Simulation summary

crystal & symmetry & theory & remark & net magnetization [μB/atom] \\
\hline
MgNiGe3As4 & C2/m & r²SCAN+rVV10 & - & 0.00 \\
Ni2Cr2Se5 & C2/m & r²SCAN+rVV10 & the magnetic order is undecided & 0.17 \\